compound	functional	nearest Te neighbor distance in the transition-state geometry of the most favorable hop [Å]	perpendicular height at the transition state for the most favourable hop, referenced to the clean surface's highest atom [Å]	Bader charge at the saddle point for the most favorable hop [e]	absolute Hirshfeld spin moment of the adatom at the saddle point of the easiest hop [Bohr magnetons]
a single Os adatom on monolayer MoTe2	r²SCAN+rVV10	2.51	1.78	-0.15	1.69